Computed values

Task: estimate the DFT-r2SCAN result for the Sb$_{\mathrm{Sn}}$–N$_{\mathrm{O}}$ complex in rutile tin(IV) oxide (charge 0, Cs symmetry, atom: the defect's N, with 1 Sb and 2 Sn as neighbours).
Answer: Einstein frequency along the stiffest axis (all other atoms fixed) 833 cm⁻¹, ν̃_E (intermediate-stiffness axis, all other atoms fixed) 696 cm⁻¹ and single-atom vibrational frequency in the softest direction with all other atoms frozen 280 cm⁻¹

Q: What does DFT-r2SCAN give for the F$_{\mathrm{i}}$–Ca$_{\mathrm{Ga}}$ complex in wurtzite gallium mononitride (charge -1, C1 symmetry, atom: the defect's F, with 3 Ga, 1 Ca and 4 N as neighbours)?
A: The Einstein frequency along the stiffest axis (all other atoms fixed) is 453 cm⁻¹, the ν̃_E (intermediate-stiffness axis, all other atoms fixed) is 434 cm⁻¹ and the single-atom vibrational frequency in the softest direction with all other atoms frozen is 363 cm⁻¹.

Task: estimate the DFT-r2SCAN result for the Vac$_{\mathrm{C}}$–P$_{\mathrm{C}}$ complex in 4H-carborundum [P6$_3$mc] (4H polytype, charge +1, Cs symmetry, atom: the defect's P, with 4 Si as neighbours).
Answer: Einstein frequency along the stiffest axis (all other atoms fixed) 467 cm⁻¹, ν̃_E (intermediate-stiffness axis, all other atoms fixed) 449 cm⁻¹ and single-atom vibrational frequency in the softest direction with all other atoms frozen 427 cm⁻¹

Q: What does DFT-r2SCAN give for the H$_{\mathrm{i}}$–Vac$_{\mathrm{Ge}}$ complex in α-quartz germanium oxide [P3$_1$21] (charge -3, C1 symmetry, atom: the defect's H, with 1 O as neighbours)?
A: The Einstein frequency along the stiffest axis (all other atoms fixed) is 2134 cm⁻¹, the ν̃_E (intermediate-stiffness axis, all other atoms fixed) is 1276 cm⁻¹ and the single-atom vibrational frequency in the softest direction with all other atoms frozen is 972 cm⁻¹.

Q: What does RPBE at r2SCAN's lattice give for Be$_{\mathrm{Al}}$ in wurtzite aluminium nitride [P6$_3$mc] (charge 0, C3v symmetry, atom: the defect's Be, with 3 N as neighbours)?
A: The Einstein frequency along the stiffest axis (all other atoms fixed) is 638 cm⁻¹.

Q: What does DFT-r2SCAN give for the O$_{\mathrm{i}}$–O$_{\mathrm{i}}$ complex in α-aluminium oxide [R$\bar{3}$c] (charge +2, C1 symmetry, atom: the defect's O with the shorter distance to its nearest O, with 1 O and 1 Al as neighbours)?
A: The Einstein frequency along the stiffest axis (all other atoms fixed) is 838 cm⁻¹, the ν̃_E (intermediate-stiffness axis, all other atoms fixed) is 537 cm⁻¹ and the single-atom vibrational frequency in the softest direction with all other atoms frozen is 397 cm⁻¹.

Task: estimate the DFT-r2SCAN result for the H$_{\mathrm{i}}$–Vac$_{\mathrm{Te}}$ complex in zinc-blende ZnTe (charge +1, C2v symmetry, atom: the defect's H, with 2 Zn as neighbours).
Answer: Einstein frequency along the stiffest axis (all other atoms fixed) 1086 cm⁻¹, ν̃_E (intermediate-stiffness axis, all other atoms fixed) 726 cm⁻¹ and single-atom vibrational frequency in the softest direction with all other atoms frozen 610 cm⁻¹

Task: estimate the PBEsol at r2SCAN's lattice result for the Te$_{\mathrm{Si}}$–S$_{\mathrm{Si}}$ complex in diamond cubic elemental silicon (charge +2, C3v symmetry, atom: the defect's S, with 3 Si as neighbours).
Answer: ω$_E$ (stiffest axis, all other atoms clamped, 64-site cell, 1 k-point) 306 cm⁻¹